Calculated properties

We ran r2SCAN+rVV10 on the reaction O-H* + SiH2(NEt2)2 → O-SiH2(NEt2)* + HNEt2 (SiH2(NEt2)2 = bis(diethylamino)silane) on amorphous SiO$_{2}$ surface with an OH density of 4.1 nm⁻² (lateral cell area: 1.45 nm²) (remark: not checked against measurements; one patch of a glass that a learned potential made; the reference surface relaxed to a lower form; the slab has a lower form) and found that its E(adsorbed products) − E(separated reactants) is -1.38 eV, its E(separated products) − E(separated reactants) is -0.92 eV and its desorption energy of the gaseous by-product is 0.46 eV.

When an O atom (bonded to 2 In and 1 Ga; 3.18 Å from the defect) at an O vacancy holding one H (charge +1; as H on metal; the missing O was bonded to 4 In; nearest metals In at 2.1 Å, In at 2.2 Å, In at 2.3 Å, Ga at 3.3 Å and In at 3.6 Å) in amorphous indium gallium oxide with an atomic In:Ga ratio of 1:2 is calculated with LAK on r2SCAN geometries (remark: such values missed their lab check; a learned potential made the glass), the ¹⁷O NMR quadrupolar coupling parameter C_Q is 4.43 MHz.

When the surface reaction H$_{2}$_ads + Cl_ads → HCl_ads + H_ads on Ru(0001) is calculated with RPBE//rev-vdW-DF2 (remark: probably too high; only an estimate, as no saddle converged; the top lies below the separated reactants or products), the energy barrier measured from the isolated adsorbed reactants is 1.10 eV.

We ran rev-vdW-DF2 on Al/1H-TaS$_{2}$ free-standing monolayer with one S2 double vacancy, both S atoms of a column removed (one Al atom) (transition state for permeation through the layer) and found that its d$_{⊥}$ from the sheet mid-plane is 1.24 Å, its Q$_{B}$(Al) is 0.81 e, its Hirshfeld spin moment of Al is 0.00 Bohr magnetons, its M$_{tot}$ is 0 Bohr magnetons, its shortest Al-S distance is 2.45 Å and its shortest Al-Ta distance is 2.69 Å.

We ran optB88-vdW//rev-vdW-DF2 on AlH(CH$_{3}$)$_{2}$I adsorbed on the Al/Sc-terminated Al$_{3}$Sc(111) surface (remark: the same calculation in rev-vdW-DF2 missed its lab check; some starts fell apart, so it may be short-lived) and found that its formation energy taking Al(s), CH$_{4}$(g), HI(g) and H$_{2}$(g) as the reference states is -1.75 eV.

When gaseous GeF3I (name: trifluoroiodogermane) is calculated with B2GP-PLYP-D3(BJ)//ωB97X-D3(BJ) (remark: not checked against measurements; probably a little low, as the bonds to iodine come out too short), the E(neutral) − E(anion) with both at the neutral equilibrium geometry is 0.59 eV and the vertical detachment energy of the anion is 3.44 eV.

We ran r2SCAN with HSE06 band edges on P substituting for Zn in wurtzite ZnO (P6$_{3}$mc) (each chemical potential set to the energy per atom of the pure element) (remark: an unsure finite-size correction; not checked against measurements) and found that its formation energy for E$_{F}$ in the middle of the band gap is -2.21 eV and its stable charge state q at midgap E$_{F}$ is 3 e.

When the reaction GaI* + F* + SiI4(g) → GaI2* + SiFI3(g) at a top Ga atom (originally bonded to 5 F) on (01-12) GaF$_{3}$ at the fivefold site (lateral cell area of 2.01 nm²) is calculated with rev-vdW-DF2//r2SCAN+rVV10 (remark: not checked against measurements; a state may be metastable), the ΔE of ligand uptake is -0.43 eV.